Compound, Symmetry, Theory, Result
NaLiUO₄, Pnma, DFT (r2SCAN), theoretical density 6.17 g/cm3; energy above the convex hull of competing phases -1 meV atom⁻¹; atomization energy per atom 5.65 eV atom⁻¹
Cs₂Sr₂W₃O₁₂, P2₁3, DFT (r2SCAN), theoretical density 4.60 g/cm3; energy above the convex hull of competing phases 51 meV atom⁻¹; atomization energy per atom 5.96 eV atom⁻¹
SrCu2Ge, R-3m, DFT (PBEsol), theoretical density 6.01 g/cm3; DOS at EF 0.32 per eV per atom
RbCuO₂, Cmcm, r2SCAN+rVV10, theoretical density 3.98 g/cm3; energy above the convex hull of competing phases -61 meV atom⁻¹; atomization energy per atom 3.82 eV atom⁻¹
AuCdPb, F-43m, DFT (r2SCAN), theoretical density 11.34 g/cm3; energy above the convex hull of competing phases 2 meV atom⁻¹; atomization energy per atom 2.58 eV atom⁻¹; DOS at EF 0.33 per eV per atom
Sr3Ta2O8, Pm, DFT (r2SCAN), theoretical density 6.29 g/cm3; energy above the convex hull of competing phases 98 meV atom⁻¹; atomization energy per atom 6.60 eV atom⁻¹
Cs₂Hg₂BiSb, Imm2, r2SCAN+rVV10, theoretical density 6.79 g/cm3; energy above the convex hull of competing phases 5 meV atom⁻¹; atomization energy per atom 1.84 eV atom⁻¹; DOS at EF 0.05 per eV per atom
KLiBe2F6, I4, r2SCAN+rVV10, theoretical density 2.12 g/cm3; energy above the convex hull of competing phases 29 meV atom⁻¹; atomization energy per atom 4.95 eV atom⁻¹
Li2AlCl5, P21, r2SCAN+rVV10, theoretical density 1.98 g/cm3; energy above the convex hull of competing phases 37 meV atom⁻¹; atomization energy per atom 3.66 eV atom⁻¹
MgGa₂Ge₂O₈, P2₁/c, DFT (r2SCAN), theoretical density 4.38 g/cm3; energy above the convex hull of competing phases 48 meV atom⁻¹; atomization energy per atom 4.99 eV atom⁻¹
SnNb2CCl2, P-3m1, DFT (PBEsol), theoretical density 5.61 g/cm3; DOS at EF 0.28 per eV per atom
Li₂RhN, P-3m1, DFT (r2SCAN), theoretical density 4.67 g/cm3; energy above the convex hull of competing phases 34 meV atom⁻¹; atomization energy per atom 3.66 eV atom⁻¹; DOS at EF 0.33 per eV per atom
RhIrO₄, Cmmm, DFT (r2SCAN), theoretical density 9.47 g/cm3; atomization energy per atom 4.97 eV atom⁻¹; DOS at EF 0.43 per eV per atom
VRuP, Pnma, DFT (r2SCAN), theoretical density 7.65 g/cm3; atomization energy per atom 5.58 eV atom⁻¹; DOS at EF 0.27 per eV per atom
La₃AlS₆, Pnn2, DFT (r2SCAN), theoretical density 4.50 g/cm3; energy above the convex hull of competing phases 33 meV atom⁻¹; atomization energy per atom 5.51 eV atom⁻¹
Sb₂SiS₂F₆, C2, r2SCAN+rVV10, theoretical density 3.68 g/cm3; energy above the convex hull of competing phases 55 meV atom⁻¹; atomization energy per atom 4.18 eV atom⁻¹